First-principles data

## Nb_Al in Al(111) (site depth 4.7 Å)
rev-vdW-DF2 results
signed vertical distance of Nb above the clean slab's top atoms: -4.77 Å
Nb displacement from the ideal lattice site: 0.07 Å
nearest Nb–Al separation: 2.82 Å
net Bader charge of Nb: -0.27 e
maximum displacement of the host atoms: 0.08 Å